Cu4TiS4 (space group I-42m) / AMSET (on r²SCAN's bands) / electron mobility in the cell: 111.3 cm2/V·s / hole mobility in the cell: 54.8 cm2/V·s
NiAuSn (space group Pnma) / r²SCAN+rVV10 / D_calc: 11.94 g cm⁻³ / decomposition energy (negative if stable): 15 meV per atom / energy of cohesion: 4.18 eV/atom / density of states at the Fermi level: 0.42 per eV per atom